La6CoZnIn2 (R-3) by r2SCAN -> maximum ρλ over the transport axes 41.7 ×10⁻¹⁶ Ω m²
Cu2Ge (Pnma) by r2SCAN -> maximum ρλ over the transport axes 12.9 ×10⁻¹⁶ Ω m²
Sc2NiIn2Sn4 (Cmmm) by r2SCAN -> maximum ρλ over the transport axes 30.4 ×10⁻¹⁶ Ω m²
La3Pt8Ge (R3m) by r2SCAN -> maximum ρλ over the transport axes 24.4 ×10⁻¹⁶ Ω m²
ScTi2V (P4/mmm) by r2SCAN -> maximum ρλ over the transport axes 19.6 ×10⁻¹⁶ Ω m², spin polarization of the current 62 %
TiPd5In2 (I4/mmm) by r2SCAN -> maximum ρλ over the transport axes 30.4 ×10⁻¹⁶ Ω m²
Sc2Ga2Al (P4/mbm) by r2SCAN -> maximum ρλ over the transport axes 17.2 ×10⁻¹⁶ Ω m²
ZrNbCu2Sn4 (P4mm) by r2SCAN -> maximum ρλ over the transport axes 76.6 ×10⁻¹⁶ Ω m²
SrCaNi (P21/m) by r²SCAN+rVV10 -> maximum ρλ over the transport axes 46.7 ×10⁻¹⁶ Ω m²
Ca8Pd2Zn (Cm) by r2SCAN -> maximum ρλ over the transport axes 33.8 ×10⁻¹⁶ Ω m²
Mg4InSn4 (I4/m) by r2SCAN -> maximum ρλ over the transport axes 13.1 ×10⁻¹⁶ Ω m²
Ca3RhIn (Fmmm) by r2SCAN -> maximum ρλ over the transport axes 28.3 ×10⁻¹⁶ Ω m²